At the DFT-PBEsol level, C$_4$Ti$_2$WZr (space group I$\bar{4}$m2) shows a lattice constant a of 4.397 Å, a lattice constant c of 8.775 Å, a density of 8.197 g/cm³ and a mean distance to the nearest neighbour of 2.174 Å. When Sn (Fd-3m) at ambient pressure is measured, a = 6.49 Å (293 K, semiconducting tin). When Sn (gray, Fd-3m) at ambient pressure is measured, the density is 5.76 g/cm³. At the DFT-r2SCAN level, α-Sn (at 0.5 GPa) shows a lattice constant a of 6.542 Å, a density of 5.633 g/cm³, a mean distance to the nearest neighbour of 2.833 Å, a shortest distance from Sn to its first shell of neighbours of 2.833 Å, a longest distance from Sn to its first shell of neighbours of 2.833 Å and a change in volume of -1.125 %. Experiment gives NbNi3 (I4/mmm) a = 3.62, c = 7.41 Å (D022). At the DFT-PBEsol level, D022 NbNi$_3$ shows a lattice constant a of 3.589 Å, a lattice constant c of 7.386 Å, a density of 9.391 g/cm³ and a mean distance to the nearest neighbour of 2.538 Å. When Si (phase not stated) at ambient pressure is measured, the density is 2.33 g/cm³ (77 K). When Si (δ-Si, α-La type, P63/mmc) at ambient pressure is measured, a = 3.8, c = 6.28 Å (decompressed from β-Si). At the DFT-PBEsol level, hexagonal diamond Si (space group P6$_3$/mmc) (at 4 GPa) shows a lattice constant a of 3.776 Å, a lattice constant c of 6.245 Å, a density of 2.419 g/cm³, a mean distance to the nearest neighbour of 2.318 Å, a shortest distance from Si to its first shell of neighbours of 2.318 Å and a longest distance from Si to its first shell of neighbours of 2.334 Å.